crystal & space group & system & method & result \\
\hline
hexagonal CaPd$_{5}$ & P6/mmm & - & GGA-PBE & DOS near E$_{F}$ (about ±0.2 eV) 0.877 states/eV per atom \\
hexagonal SnGe$_{2}$C & P$\bar{6}$m2 & - & GGA-PBE & enthalpy of formation 0.5 eV per atom \\
rhombohedral ordered In$_{0.75}$Al$_{0.25}$N & R3m & - & GGA-PBE & enthalpy of formation -0.2 eV per atom \\
orthorhombic SnGe$_{2}$WO$_{8}$ & Cmm2 & - & TPSS & DOS near E$_{F}$ (about ±0.4 eV) 0.234 states/eV per atom \\
HfV2W3 & Cmmm & - & SevenNet-l3i5 (machine-learned potential) & lowest optical phonon frequency at Γ (imaginary shown as negative) 23.01 cm^-1 \\
cubic Fe$_{3}$AlH & Pm$\bar{3}$m & - & GGA-PBEsol & V/N 10 Å³/atom \\
cubic FeCoAl$_{2}$ & Fm$\bar{3}$m & - & EAM (force field) & bulk modulus 122 GPa \\
rhombohedral HfMoCSi & R3m & - & GGA-PBE & calculated band gap 0.0 eV \\
cubic NbMn$_{2}$Al & Fm$\bar{3}$m & ε$_{biax}$ = +1% in the (001) plane, all other strains zero & LDA & total magnetic moment per atom 0.5 μB per atom \\
delta-AuSn & - & biaxially strained by +1% in the (10$\bar{1}$0) plane & GGA-PBE & DOS near E$_{F}$ (about ±0.2 eV) 0.328 states/eV per atom; mean carrier speed at the Fermi energy 11.23 10⁵ m/s \\
trigonal ordered ZnS$_{0.75}$Se$_{0.25}$ & P3m1 & at 1.5 gigapascals & Stillinger-Weber (force field) & lowest optical phonon frequency at Γ (imaginary shown as negative) 63.38 cm^-1 \\
cubic K$_{3}$W$_{4}$O$_{12}$ & Im$\bar{3}$m & under uniaxial strain of +2% in the [001] direction, other dimensions fixed & GGA-PBEsol & mean nearest-neighbour distance 2.078 Å; shortest O–X distance (X in the first shell) 1.943 Å; maximum first-shell O–neighbour separation r$_{max}$ 1.982 Å \\